{"formula": "Mo3ReS4Se4", "sg": "P-6m2", "case": "ε_biax = +2% in the (0001) plane", "xc": "PBEsol", "near-Fermi-level density of states (DOS, window half-width ≈ 0.4 eV) [states/eV per atom]": 0.242}
{"formula": "ordered Ge0.125Si0.875C", "sg": "Pm", "xc": "PET-OMAD-S (machine-learned potential)", "average volume per atom [Å³ per atom]": 10.5}
{"formula": "CaMgO8Pt3", "sg": "R3m", "xc": "LDA", "effective mass of electrons [m0]": 0.98}
{"formula": "WTi3Si4", "sg": "Pmm2", "case": "-1% uniaxial strain along [001]", "xc": "r2SCAN", "energy relative to the unstrained structure [meV/atom]": 0.708, "σ (uniaxial, tension positive) [GPa]": -1.192}